DFT results

formula; case; functional; remark; result
reaction Ru(CH3NC(CH3)NCH2)(Me-amd)* → Ru(Me-amd)* + CH3NC(CH3)NCH2* on Al-terminated RuAl(100); Me-amd: N,N'-dimethylacetamidinate; rev-vdW-DF2; the barrier may be far too high, as the path may not begin at the reactant's lowest pose; "Ru-N distance in the transition state (breaking bond) 3.14 Å; magnitude of the transition state's imaginary frequency (rigid slab) 48 cm-1; net Bader charge on the adsorbate in the transition state -3.35 e; zero-point correction to the forward barrier -0.04 eV"
reaction Ru(Me-amd)* + O* → Ru* + CH3NC(CH3)(O)NCH3* on Ru(10-11); Me-amd: N,N'-dimethylacetamidinate; rev-vdW-DF2; -; "Ru-N distance in the transition state (breaking bond) 3.44 Å; C-O distance in the transition state (forming bond) 1.79 Å; magnitude of the transition state's imaginary frequency (rigid slab) 442 cm-1; net Bader charge on the adsorbate in the transition state -1.24 e; zero-point correction to the forward barrier -0.03 eV"